{"formula": "adsorbate-free monoclinic HfO2(-111)", "case": "one impact of a neutral 25 eV He atom, θ = 0° from the surface normal, impact parameter b = 0.80 Å (O, depth 1.2 Å) and 1.59 Å (Hf, depth 1.2 Å), T_slab = 0 K, depth = 0 at the topmost host atom, negative above", "xc": "r²SCAN molecular dynamics", "remark": "the total energy wasn't well conserved; one trajectory, not a mean", "potential energy change at 0.4 fs [eV]": 0.00, "potential energy change at 2.2 fs [eV]": 0.03, "potential energy change at 4.1 fs [eV]": 0.34, "potential energy change at 6 fs [eV]": 2.39, "potential energy change at 8.1 fs [eV]": 9.32, "potential energy change at 10.7 fs [eV]": 8.31}
{"formula": "Si(111) surface capped with one H per outermost atom and then modified by adding HF at an areal density of 5.2 nm⁻²", "case": "recoil ejection of H from the surface, H coordinated to 1 Si of the surface and sitting 1.44 Å below the top atom, one run after a 4.168 eV kick straight out along the normal, lateral cell area 1.15 nm², 0 K", "xc": "r²SCAN molecular dynamics", "potential energy change at 68.38 fs [eV]": 3.81}
{"formula": "rearranged form of amorphous Si3N4 with NH2 and NH, then modified (added HCl: 3.4 per nm²)", "case": "recoil ejection of Cl from the surface, kick along the outward normal to the Cl atom, which has no covalent bonds to the surface and lies 1.36 Å below the highest atom, 1.16 nm² cell at 0 K, one trajectory after a recoil of 5.67 eV", "xc": "r²SCAN molecular dynamics", "remark": "a learned potential made the glass", "potential energy change at 10.3 fs [eV]": 0.20, "potential energy change at 19.3 fs [eV]": 0.51, "potential energy change at 28.3 fs [eV]": 0.85, "potential energy change at 38.8 fs [eV]": 1.23, "potential energy change at 49.3 fs [eV]": 1.58, "potential energy change at 59.8 fs [eV]": 1.87}
{"formula": "clean Si0.5Ge0.5(100)-p(2×2) surface with buckled dimers", "case": "recoil ejection of Si from the surface, kick along the outward normal to the Si atom, which has 3 Si-Ge and 1 Si-Si bonds to the surface and lies 1.55 Å below the highest atom, 1.22 nm² cell at 0 K, one trajectory after a recoil of 9.686 eV", "xc": "r²SCAN molecular dynamics", "potential energy change at 6.72 fs [eV]": 1.02, "potential energy change at 14.07 fs [eV]": 2.65, "potential energy change at 20.79 fs [eV]": 3.20, "potential energy change at 29.3 fs [eV]": 3.52, "potential energy change at 38.2 fs [eV]": 4.20, "potential energy change at 49.73 fs [eV]": 5.39}
{"formula": "initially clean Al(110) with 2.2 O atoms added per nm²", "case": "recoil ejection of AlO from the surface, whole AlO group kicked away from the surface along its normal, ligands shared with neighbours included, 6 Al-Al, 1 Al-O and 2 O-Al surface bonds, Al 1.29 Å below the topmost atom, 0.90 nm² slab cell at 0 K, single trajectory, 8.59 eV recoil", "xc": "r²SCAN molecular dynamics", "potential energy change at 8.66 fs [eV]": 1.05, "potential energy change at 17.92 fs [eV]": 1.58, "potential energy change at 29.14 fs [eV]": 2.80, "potential energy change at 40.02 fs [eV]": 3.61, "potential energy change at 53.2 fs [eV]": 4.69, "potential energy change at 69.17 fs [eV]": 4.77}
{"formula": "TiN(100), initially bare, with N swapped for 3 F at 1.4 nm⁻²", "case": "recoil ejection of TiF from the surface, TiF given 8.397 eV along the outward surface normal as one unit, bound to the surface by 4 Ti-N and 1 Ti-F bonds, Ti 1.79 Å beneath the top atom, 0.71 nm² cell, T = 0 K, one MD run", "xc": "r²SCAN molecular dynamics", "potential energy change at 10.41 fs [eV]": 0.67, "potential energy change at 22.28 fs [eV]": 1.99, "potential energy change at 35.51 fs [eV]": 3.66, "potential energy change at 50.51 fs [eV]": 4.91, "potential energy change at 70.16 fs [eV]": 5.68, "potential energy change at 92.61 fs [eV]": 6.29}
{"formula": "rearranged form of amorphous Al2O3 with F", "case": "one impact of a neutral 25 eV Ar atom, incident along the normal, on a line that passes 0.41 Å from Al 1.6 Å below the top and 1.94 Å from O 0.8 Å below the top, slab at 0 K, depths below the host's highest atom, negative above it", "xc": "r²SCAN molecular dynamics", "remark": "one trajectory, not a mean; a learned potential made the glass", "potential energy change at 240.5 fs [eV]": 9.25}
{"formula": "monolayer of WSe2", "case": "one impact of a neutral 15 eV Ar atom, incident along the normal, aimed at a point 0.1 Å from the highest W atom, on a line that passes 1.84 Å from Se at the top and 1.87 Å from Se at the top, slab at 0 K, depths below the host's highest atom, negative above it", "xc": "r²SCAN molecular dynamics", "remark": "one trajectory, not a mean", "potential energy change at 65 fs [eV]": 8.11, "potential energy change at 79.5 fs [eV]": 7.16, "potential energy change at 92.7 fs [eV]": 6.09, "potential energy change at 105.7 fs [eV]": 5.79, "potential energy change at 147.4 fs [eV]": 4.47, "potential energy change at 229.8 fs [eV]": 5.27}
{"formula": "clean rutile TiO2(110) surface", "case": "recoil ejection of O from the surface, outermost surface O, 2-fold coordinated to Ti, one run after a 8.89 eV kick straight out along the normal, lateral cell area 1.15 nm², 0 K", "xc": "r²SCAN molecular dynamics", "potential energy change at 5.4 fs [eV]": 1.98, "potential energy change at 12.06 fs [eV]": 5.00, "potential energy change at 21.29 fs [eV]": 6.66, "potential energy change at 31.62 fs [eV]": 7.45, "potential energy change at 48.28 fs [eV]": 7.64}